Compound  Symmetry  System  Theory  Work function [eV]
Mo2Pt  Cmcm, no. 63  (112) surface plane  r²SCAN  4.2
InSn  P4/mmm, no. 123  (201) surface plane  r2SCAN+rVV10  4.1
Y6Al2N  Fm-3m, no. 225  (111) surface plane  r²SCAN  3.6
Ca2HgGe  Fm-3m  (211) surface  r²SCAN  3.0
Fe3Ni3B2  P21  (102) surface  r²SCAN  4.7
Sc4Zr2SiS5  C2/m  (10-1) surface  r²SCAN  3.1
CaRhSn2  Cmcm, no. 63  (041) surface plane  r²SCAN  3.7
Fe4CoAlSi4  P4mm  (110) surface  r²SCAN  4.8
NbGa2Al  I4/mmm, no. 139  (101) surface plane  r²SCAN  4.3
Ca3Ta4N8  R-3m, no. 166  (0001) surface plane  r²SCAN  2.8
ZrWCo  Imma, no. 74  (103) surface plane  r²SCAN  4.2
ThSi2 (thorium disilicide)  I41/amd, no. 141  (110) surface plane  r²SCAN  3.7